| compound | space group | system | theory | remark | result |
|---|---|---|---|---|---|
| the transition state of the gas-phase reaction Ru(dmpd)2 + Si(NH2)4 → Ru(NHSi(NH2)3)(dmpd) + Hdmpd | - | singlet path; second reactant: a molecular model of an amino group; surface modeled: silicon nitride; Hdmpd: 2,4-dimethyl-1,3-pentadiene, dmpd: 2,4-dimethylpentadienyl | ωB97X-D3(BJ) | - | H···C separation in the nascent bond 1.28 Å; BO_Mayer(H–C) of the forming bond 0.67 |
| molybdenum monophosphide | No. 187 | self-supporting film (orientation (0001), thickness 1.43 nm), 9 atomic planes thick, molybdenum outermost on each side | RPBE on rescaled r2SCAN geometries | not checked against measurements | E − E_bulk per atom (0 K, μ of excess atoms set to that of metallic Mo) 0.372 eV per atom; surface energy per nominal area at 0 K (excess atoms referenced to Mo metal) 2.92 J m-2 |
| gas-phase reaction PtO2 → PtO + O | - | - | PBE0-D3(BJ) | not checked against measurements | ΔH_298K of reaction 428.9 kJ/mol; reaction entropy ΔS at T = 298 K and p = 1 bar 138 J/(mol K) |
| reaction MoCp(CO)3* → MoCp(CO)2* + CO* on Mo(110) | - | - | harmonic transition-state theory on r2SCAN+rVV10//rev-vdW-DF2 | the same calculation in rev-vdW-DF2 missed its lab check on barriers | log₁₀ of the forward rate constant kf (s⁻¹) at 200 °C 8.2; log₁₀ of the forward rate constant kf (s⁻¹) at 300 °C 9.2; log₁₀ of the forward rate constant kf (s⁻¹) at 400 °C 9.8; log10(k_rev/s⁻¹) at 300 °C, per site at unit coverages 7.8 |
| sinoite (disilicon dinitride oxide) | - | point defect Fe_Si, charge 0, spin 2, about C1 symmetry, nucleus: O with 1 Si at 1.62 Å and 1 Fe at 1.77 Å, 1.77 Å from the atom with the most spin | HSE06 | - | spin-up minus spin-down p occupation in the atom's PAW sphere 0.101 electrons |
| [Ti(OH)₄(H₂O)₂](aq) + C₂H₅NO₂ ⇌ [Ti(C₂H₄NO₂)(OH)₃(H₂O)](aq) + 2 H₂O | - | ligand, in any protonation state: acetohydroxamate | ωB97M-V/SMD//B3LYP-D4 with no outer waters | not checked against measurements, and ωB97M-V/SMD's mean absolute error on binding constants is 8.1 log units | logarithmic equilibrium constant log K at 25 °C 11.1; standard Gibbs free energy of reaction at 25 °C -63.3 kJ/mol |
| alpha-quartz silicon dioxide | No. 154 | point defect Se_O, charge 0, atom: Si with 3 O at 1.61 to 1.62 Å and 1 Se at 2.21 Å, 2.2 Å from the defect | HSE06 ΔSCF on r2SCAN geometries | such values missed their lab check; the frozen core may make Si's shifts 10 to 20% too large | binding-energy shift of the Si 2p photoemission peak from its position in the defect-free material -0.48 eV |
| SiO₂/ScAl(110) interface with a thin melt-quenched SiO₂ layer on CsCl-type ScAl | - | areal atomic density of layer 40 nm⁻², 2 samples averaged, 128 Å² periodic surface cell | r2SCAN | not checked against measurements; a learned potential made the layer; the bare face reconstructs in this cell | k∥-conserving fraction of electron reflection 0.67; electron band-switching probability on reflection 0.19 |
| the aqueous cleavage of the Si-O bond of Si(NHSiH3)2(OH)-OSiH3 (a cluster model of silicon oxynitride) by water | - | 3 further explicit waters, in pure water, associative path | ωB97M-V/SMD//B3LYP-D4 | this method missed its lab check | ΔG(separated reactants → reactant complex) at 25 °C 16.8 kJ/mol; G(adduct intermediate) − G(separated reactants) at 25 °C 87.1 kJ/mol; Gibbs free energy of the product complex relative to the separated reactants at 25 °C 29.0 kJ/mol |
| Si₀.₅Ge₀.₅(100)-(2×1):H (one H per dimer atom) | - | etch step (*Si)2SiF2 + HF(g) → (*Si)SiF3 + *SiH (HF breaking the Si-Si back bond; once the site has reacted with 1 HF), initial coordination shell of Si: two F at 1.60 and 1.61 Å, two Si at 2.34 and 2.35 Å, rupture of the 2.35 Å bond, supercell area 1.22 nm² | transition-state theory on HSE06-D3(BJ)//r2SCAN+rVV10 | r2SCAN+rVV10 missed its lab check on barriers; a lower path may exist; one random arrangement of the alloy | base-10 logarithm of the reaction rate in s⁻¹ per unoccupied site, starting from the gaseous reactant at 1 Torr and 25 °C -20.3; base-10 logarithm of the reaction rate in s⁻¹ per unoccupied site, starting from the gaseous reactant at 1 Torr and 250 °C -10.3; base-10 logarithm of the reaction rate in s⁻¹ per unoccupied site, starting from the gaseous reactant at 1 Torr and 600 °C -4.9; log10 of the rate constant in s⁻¹ for passage from the adsorbed state through the TS at 25 °C -14.8; log10 of the rate constant in s⁻¹ for passage from the adsorbed state through the TS at 250 °C -3.3 |
| 4H-carborundum | No. 186 | point defect Niᵢ, 4H polytype, charge +1, spin 1/2, about Cs symmetry, nucleus: Ni with 4 C at 1.90 to 2.07 Å and 6 Si at 2.22 to 2.37 Å, part of the defect and with the most spin | DD-PBE0 on HSE06 geometries | transition-metal guests' couplings missed their lab check; the orbital term is left out, and may be large | ⁶¹Ni anisotropic hyperfine coupling (A∥ − A_iso)/2 50.0 MHz |
| H-covered Ge(110) | - | reaction PH3(g) + H* → PH2* + H2(g) (exchange with a surface group; the two bonds swap partners) at a surface Ge atom, 1.36 nm² cell | r2SCAN+rVV10 | not checked against measurements | surface reaction barrier from the adsorbed reactant, E_act 2.10 eV; transition-state energy relative to the separated reactants 1.95 eV; barrier for the back reaction of the adsorbed products 2.28 eV; overall energy barrier including desorption (largest rise from any state to a later one) 2.10 eV |
| *Ti(NH₃)F₃ → *Ti(NH₂)F₃ + *H on the N/Ti-terminated TiN(100) facet | - | - | harmonic transition-state theory on RPBE//rev-vdW-DF2 | - | log₁₀ of the forward rate constant kf (s⁻¹) at 200 °C 5.3; log₁₀ of the forward rate constant kf (s⁻¹) at 300 °C 6.3; log₁₀ of the forward rate constant kf (s⁻¹) at 400 °C 7.1; log10(k_rev/s⁻¹) at 300 °C, per site at unit coverages 1.5 |
| wurtzite ZnO | P63mc | Pt on Zn's site, charge +1, spin 1/2, about Cs symmetry, nucleus: Zn with 4 O at 1.96 to 2.01 Å, 3.05 Å from the atom with the most spin, mean of 2 alike | r2SCAN on HSE06 geometries | the isotropic part lacks core polarization | isotropic part of the zinc-67 hyperfine coupling -7.95 MHz; Zn-67 anisotropic HFCC A_dip (A∥ = A_iso + 2A_dip) -0.88 MHz |
| the reaction Mo(NH2)Cp2* → MoCp2(NH)* + H* on Mo/N-terminated β-Mo2N(001) | - | - | optB88-vdW//rev-vdW-DF2 | this method puts whole depositions too far uphill; the program warned about an electronic state | reaction energy at infinite separation of the adsorbed species -0.08 eV |
| the gas-phase reaction WO2Br2 → WOBr2 + O | - | - | RPBE//PBE0-D3(BJ) | not checked against measurements; a ground state's spin is unsure | ΔH_298K of reaction 689.8 kJ/mol |
| InGaZnO₄ in the amorphous phase | - | Ga atom (bonded to 4 O; 3.19 Å from the defect) at an O vacancy (charge 0; the missing O was bonded to 1 In, 1 Ga and 1 Zn; nearest metals Ga at 1.8 Å, In at 2.1 Å, Zn at 2.4 Å, Ga at 2.8 Å and Ga at 3.2 Å) | r2SCAN | such values missed their lab check; a learned potential made the glass; it may ionize in a larger cell | ⁷¹Ga C_Q -18.7 MHz; quadrupolar asymmetry 0.68 |
| amorphous In-Ga-Zn-O (In:Ga:Zn = 2:2:1) | - | In atom (bonded to 5 O; 2.81 Å from the defect) at interstitial H (charge +1; as a hydroxyl; nearest metals In at 2.6 Å, In at 2.8 Å, In at 2.9 Å, In at 3.0 Å and Ga at 3.1 Å) | HSE06 on r2SCAN geometries | such values missed their lab check, which had only other elements; a learned potential made the glass | ¹¹⁵In NQCC (C_Q) 169 MHz |
| GaN(10-10), with one NH2 on each top Ga and one H on each top N | - | reaction N-GaMe2* + NH3 → N-GaMe(NH2)* + CH4 (co-reactant's ligand exchange; following N-H* + GaMe3 → N-GaMe2* + CH4; the grafted Ga is bonded to one N and one NH2 of the surface), 0.99 nm² cell | rev-vdW-DF2//r2SCAN+rVV10 | not checked against measurements | E_ads before reaction (negative = bound) -0.42 eV; reaction energy from separated reactants to separated products -0.15 eV; reaction energy for the lowest-energy site found, between separated reactants and separated products -0.73 eV; energy of the adsorbed products relative to the separated reactants, before desorption -0.35 eV; desorption energy E_des (gaseous product) 0.20 eV |
| monoclinic hafnium dioxide | - | point defect Mn_Hf, total magnetic moment 5 μB for q = +2 and 4 μB for q = +1 | HSE06 | the spin is unsure; from an extrapolated curve; such values missed their lab check | lattice relaxation energy in charge state +2, starting from the relaxed structure of charge state +1 0.89 eV; S (q = +2, from the q = +1 geometry) 28 |
| β-trisilicon tetranitride | - | point defect Taᵢ | DD-RSH-CAM | a lower state may be missing; spin-orbit coupling matters here, and is left out; less sure for a partly filled d or f shell; this method missed its lab check | (3+/2+) level relative to the valence band maximum 1.27 eV; (3+/2+) level's depth below the conduction band minimum 5.61 eV; (2+/+) level relative to the valence band maximum 3.89 eV; (2+/+) level's depth below the conduction band minimum 3.00 eV; (+/0) level relative to the valence band maximum 4.50 eV; (+/0) level's depth below the conduction band minimum 2.39 eV |
| wurtzite Ga0.75Sc0.25N with Al on 33.3% of the cation sites | - | stress-free, one quasi-random Ga20Al16Sc12N48 cell | PBEsol | not checked against measurements | open-circuit longitudinal sound velocity along the c axis 7.82 km/s |
| gas-phase dissociative ionization e⁻ + GaMe(OMe)2 → GaMe(OMe) + OCH3⁺ (rearranged) + 2 e⁻ | - | - | r2SCAN-D4//ωB97X-D3(BJ) | not checked against measurements | minimum energy thermochemically required for the reaction at 0 K 11.04 eV |
| the reaction CHCHCHC* → CHCHC* + CH* on Ru/Si-terminated CsCl-type RuSi(110) | - | - | RPBE//rev-vdW-DF2 | not checked against measurements | reaction energy at infinite separation of the adsorbed species 0.34 eV |